GGA-PBEsol predicts that K₂CsAsO₄ [I4̄2m] has an electron effective mass of 0.43 electron masses.
HSE gives HfCo₂NiO₆ [R3] (+1.6% biaxial strain in the (0001) plane) an electron effective mass of 1.37 electron masses.
AM05 gives AlInHg₂Cl₄ [Cm] (remark: doubtful: it relaxed to a cell whose proportions differ from the given one's by over 8%) an electron effective mass of 0.50 electron masses.
r2SCAN+D3(BJ) gives C₈H₉ClN₂O₃ [P1̄] (remark: doubtful) an electron effective mass of 5.10 electron masses.
HSE predicts that Ag₂SrS₂ [I4₁/amd] has an electron effective mass of 0.28 electron masses.
r2SCAN+D3(BJ) gives C₁₄H₁₂O₈S₄ [P1̄] (remark: doubtful) an electron effective mass of 3.22 electron masses.
mBJ predicts that SnTiLi₈O₈ [Amm2] has an electron effective mass of 1.00 electron masses.
HSE06+D3 gives C₆H₄S₄ [P1̄] (remark: doubtful) an electron effective mass of 2.67 electron masses.
LDA predicts that IrNbPb₂O₆ [Fm3̄m] has an electron effective mass of 0.26 electron masses.
GFN1-xTB (tight binding) predicts that boron monophosphide [P6₃/mmc] (+1.5% biaxial strain in the (0001) plane, other dimensions held) (remark: doubtful) has an electron effective mass of 0.28 electron masses. Experimentally, unstrained BP (zincblende, F-43m) has an electron mass of 0.67 m_e (300 K).
r²SCAN gives LuInOSe2 [P4/nmm] an electron effective mass of 0.17 electron masses.
r2SCAN-L gives caesium cyanide [Pmmn] an electron effective mass of 1.00 electron masses.